Within RPBE//rev-vdW-DF2, SiH2F2* decomposition to SiH2F* + F* on the Si termination of C49-TiSi2(021) in the a < c < b cell setting (remark: the reactant is unbound in this method, so this means little) is found to have an ETS − EIS, with the adsorbed reactant as initial state of 0.80 eV.